Calculated properties

1. low-density amorphous InGaZnO4 (4.75 g/cm³), In atom (neighbours O at 2.03, 2.12, 2.13 and 2.29 Å; H at 1.88 Å; nearest metal In at 3.10 Å; 1.88 Å from the defect) at an O vacancy holding one H (charge 0; as H on metal; the missing O was bonded to 3 In; nearest metals In at 2.3 Å, In at 2.3 Å, In at 3.0 Å, Zn at 3.2 Å and Ga at 3.2 Å): HSE06 on r2SCAN geometries (remark: not checked against measurements; a learned potential made the glass; this method's Ga and In couplings were 30 to 70% too small in two measured radicals; the isotropic part lacks core polarization; this form is never the stable one in HSE06) A_iso(¹¹⁵In) -36.0 MHz, smallest-magnitude eigenvalue of the In-115 hyperfine matrix -30.1 MHz, ¹¹⁵In hyperfine coupling tensor principal component (intermediate in magnitude) -38.6 MHz, largest-magnitude principal value of the ¹¹⁵In hyperfine tensor -39.2 MHz
2. amorphous oxide with a metal composition of In:Ga:Zn = 1:1:2, In atom (neighbours O at 2.09, 2.11, 2.16, 2.20 and 2.21 Å; nearest metal In at 3.03 Å; 6.34 Å from the defect) at an O vacancy with one H 3.1 Å away (charge 0; as H on metal; the missing O was bonded to 2 Ga and 1 Zn; the metals nearest to the vacant site are In at 1.9 Å, Zn at 2.2 Å, Ga at 2.7 Å, In at 3.0 Å and Ga at 3.1 Å): HSE06 on r2SCAN geometries (remark: not checked against measurements; a learned potential made the glass; it may ionize in a larger cell; this method's Ga and In couplings were 30 to 70% too small in two measured radicals; the isotropic part lacks core polarization; this form is never the stable one in HSE06) A_iso(¹¹⁵In) 36.7 MHz, smallest-magnitude eigenvalue of the In-115 hyperfine matrix 36.3 MHz, ¹¹⁵In hyperfine coupling tensor principal component (intermediate in magnitude) 36.3 MHz, largest-magnitude principal value of the ¹¹⁵In hyperfine tensor 37.5 MHz